DFT results

Calculations on KSbSe2 (C2/c) with r2SCAN+rVV10 yield a net magnetic moment of 0.00 μB/atom.

Calculations on CsTlO2 (R-3m) with r²SCAN yield a net magnetic moment of 0.00 μB/atom.

Calculations on InAl3 (Pm-3m) with r²SCAN yield a net magnetic moment of 0.00 μB/atom.

Calculations on Zr2AuH2 (I4/mmm) with r²SCAN yield a net magnetic moment of 0.00 μB/atom.

Calculations on CeIn (P4/mmm) with DFT-LDA yield a net magnetic moment of 0.00 μB/atom.

With r2SCAN+rVV10, we obtain for Ca2SbI (R-3m) a net magnetic moment of 0.00 μB/atom.

Calculations on TlLuSe2 (R-3m) with r2SCAN+rVV10 yield a net magnetic moment of 0.00 μB/atom.

Calculations on TmPt2Si2 (I4/mmm) with r²SCAN (remark: 4f moments left out) yield a net magnetic moment of 0.00 μB/atom.

With r²SCAN, we obtain for Tl3AlF6 (Fm-3m) a net magnetic moment of 0.00 μB/atom.

With r2SCAN+rVV10, we obtain for K4BeBi2 (R-3m) a net magnetic moment of 0.00 μB/atom.

Calculations on Hg3CdTe4 (P-43m) with r2SCAN+rVV10 yield a net magnetic moment of 0.00 μB/atom.

Calculations on half-Heusler LiMgSb (F-43m) with r²SCAN yield a net magnetic moment of 0.00 μB/atom.

With GGA-PBE, we obtain for La3Ga (P63/mmc) a net magnetic moment of 0.00 μB/atom.

With r²SCAN, we obtain for A15 Nb3Ga (Pm-3n) a net magnetic moment of 0.00 μB/atom.

With r2SCAN+rVV10, we obtain for CsPbI3 (Cmcm) a net magnetic moment of 0.00 μB/atom.

With r²SCAN, we obtain for Ni3Sn-type La3Al a net magnetic moment of 0.00 μB/atom.